Simulation summary

* gaseous GeH2Br, name: bromogermyl radical: ωB97M-V//ωB97X-D3(BJ) energy change on structural relaxation of the cation after vertical ionization -0.97 eV, anion energy change on optimisation from the neutral molecule's geometry -0.78 eV
* amorphous Ga-Zn oxide (Ga:Zn = 1:1), O atom (bonded to 2 Ga and 2 Zn at 1.90 to 2.11 Å), defect-free, quenched sample 2: r2SCAN with semicore states (remark: such values missed their lab check; a learned potential made the glass) nuclear quadrupole coupling constant C_Q of ¹⁷O 1.81 MHz
* β-Si3N4(0001) with OH at 6.0 × 10¹⁴ cm⁻² and NH at 6.0 × 10¹⁴ cm⁻², ordered monolayer of the silanetriol C12H12O3Si (O-H* + R-Si(OH)3 → O-Si(OH)2R* + H2O, R = biphenyl-4-yl), areal density 4 nm⁻², 2-molecule supercell: rev-vdW-DF2 (remark: this kind of calculation missed its lab check; such changes were mostly too negative; the silanes aren't cross-linked) work function change upon coating (vacuum level shift, no band bending) -2.33 eV
* CHCHCHCHC + O → CCHCHCHC + OH reaction with all species adsorbed on Ru(10-11): rev-vdW-DF2 (remark: not checked against measurements) Δ_rE for separately adsorbed species 0.29 eV
* Ni adatom on free-standing O-doped 1H-MoTe2 monolayer (one upper-face Te replaced by O), TS for passing through the sheet: r2SCAN+rVV10 z − z_mid, with z_mid the mid-plane of the sheet 0.04 Å, Ni Bader charge -0.09 e, atomic moment of nickel by Hirshfeld analysis 0.00 μB, N↑ − N↓ 0 μB, shortest Ni–Mo interatomic distance 2.31 Å, shortest Ni–Te interatomic distance 2.62 Å
* vanadium on W's site beside C on S's site in free-standing monolayer 2H-WS2: HSE06 (remark: such values missed their lab check) (+1/0) charge transition level above the VBM -0.03 eV, (+1/0) charge transition level below the CBM 2.40 eV, vacuum-aligned ε(+1/0) -6.15 eV, (0/−1) charge transition level above the VBM 0.99 eV, (0/−1) charge transition level below the CBM 1.38 eV, vacuum-aligned ε(0/-1) -5.13 eV
* Ta(NH2)I2* → TaI2* + NH2* on TaN(10-11) (ε phase, N-term.): rev-vdW-DF2 breaking Ta-N bond distance at the TS 3.42 Å, imaginary frequency of the transition state (magnitude, rigid slab) 141 cm⁻¹, total net Bader charge of the adsorbed species in the TS geometry -0.11 e, zero-point vibrational energy correction to the forward reaction barrier -0.04 eV
* RhSi in P2_13, no. 198, Cl_i defect: r2SCAN (remark: not checked against measurements; a host atom left its site as it relaxed; may not be converged with the cell's size) formation energy relative to the most stable Cl site in the extreme Rh-rich limit, where a native defect has zero formation energy 4.96 eV, formation energy relative to the most stable Cl site in the extreme Si-rich limit, where a native defect has zero formation energy 3.58 eV, formation energy above that of the most favorable Cl site, for chemical potentials at the middle of their allowed range 3.87 eV